First-principles data

DFT (r2SCAN) gives tetragonal Al5AuFe4 (space group P4/mmm, tetragonal) (remark: metallic, and in good metals electrons carry most of the heat) a bulk over shear modulus of 1.54, a longitudinal sound speed of 5.70 km/s, a transverse sound speed of 3.36 km/s, a mean sound speed of 3.72 km/s, a Debye temperature of 472 K and a minimum lattice thermal conductivity of 1.3 W/(m K).

r2SCAN+rVV10 predicts that rhombohedral ScH2Cl (space group R-3m, rhombohedral) has a volume of 11.9 Å³/atom.